DFT results

1. Fe3V2P6O24Te (space group P1): r2SCAN+U electrons per atom (filled shells, O 2p) 5.0, band centre from the valence band top (filled shells, O 2p) -4.95 eV, electrons per atom (filled shells, Te 5s) 1.7, band centre from the valence band top (filled shells, Te 5s) -10.13 eV, electrons per atom (filled shells, Te 5p) 1.7, band centre from the valence band top (filled shells, Te 5p) -7.56 eV
2. Ac2Pt3GaSi4 (space group P-4m2): r2SCAN electrons per atom (filled shells, Ga 4s) 1.0, band centre from the Fermi level (filled shells, Ga 4s) -6.99 eV, electrons per atom (filled shells, Ga 4p) 2.1, band centre from the Fermi level (filled shells, Ga 4p) -4.56 eV, electrons per atom (filled shells, Si 3p) 2.7, band centre from the Fermi level (filled shells, Si 3p) -3.79 eV